Simulation summary

DFT (r2SCAN) predicts that an In atom (bonded to 6 O at 2.08 to 2.47 Å) in amorphous In-Zn oxide (In:Zn = 5:1) (defect-free, quenched sample 3) (remark: such values missed their lab check, which had only other elements; a learned potential made the glass) has a ¹¹⁵In quadrupole coupling C_Q (eQV_zz/h) of -187 MHz and an electric field gradient asymmetry parameter of 0.04.
DFT (r2SCAN) predicts that an In atom (neighbours O at 2.07, 2.07, 2.10 and 2.19 Å; H at 1.90 Å; nearest metal Ga at 3.29 Å; 1.9 Å from the defect) at an O vacancy holding two H (charge 0; as two H on metals; the missing O was bonded to 3 In and 1 Ga; nearest metals In at 1.9 Å, In at 2.1 Å, Ga at 2.4 Å, In at 2.5 Å and In at 3.9 Å) in amorphous InGaO_x (In/Ga = 1/1) (remark: such values missed their lab check, which had only other elements; a learned potential made the glass; the sign means little, as η is near 1) has a ¹¹⁵In quadrupole coupling C_Q (eQV_zz/h) of -173 MHz and an electric field gradient asymmetry parameter of 0.95.
LAK on r²SCAN geometries gives an In atom (bonded to 5 O; 3.74 Å from the defect) at an O vacancy holding one H (charge +1; as H on metal; the missing O was bonded to 3 In and 1 Ga; nearest metals In at 2.1 Å, In at 2.3 Å, In at 2.3 Å, Ga at 2.4 Å and Ga at 3.7 Å) in a-InGaZnO (In:Ga:Zn = 3:2:1) (remark: such values missed their lab check, which had only other elements; a learned potential made the glass) a ¹¹⁵In quadrupole coupling C_Q (eQV_zz/h) of 222 MHz.
LAK on r²SCAN geometries gives an In atom (bonded to 6 O; 3.58 Å from the defect) at interstitial H (charge -1; as H on metal; nearest metals In at 1.9 Å, In at 2.0 Å, In at 3.0 Å, Zn at 3.5 Å and Zn at 3.6 Å) in amorphous In-Ga-Zn oxide (In:Ga:Zn = 2:1:3) (remark: such values missed their lab check, which had only other elements; a learned potential made the glass; usually not the lowest form at this charge; includes a lasting rearrangement of the glass) a ¹¹⁵In quadrupole coupling C_Q (eQV_zz/h) of 151 MHz.
HSE06 on r²SCAN geometries predicts that an In atom (bonded to 5 O at 2.07 to 2.16 Å) in amorphous InZnO_x (In/Zn = 2/1) (defect-free, quenched sample 4) (remark: such values missed their lab check, which had only other elements; a learned potential made the glass) has a ¹¹⁵In quadrupole coupling C_Q (eQV_zz/h) of 200 MHz.